Calculated properties

Formula; Space group; Case; Theory; Result
Al₇ScN₈; #8; -; r2SCAN+rVV10; formation energy -1.66 eV/atom
(NH4)3Ti4O6F7; C2; -; r2SCAN+rVV10; volume 7.9 Å³/atom
NbAs₂; #12; (401̄) facet; r²SCAN; work function 4.99 eV
Co₃Nb₂Ge; #194; (112̄3) facet; r²SCAN; surface energy 2.55 J/m2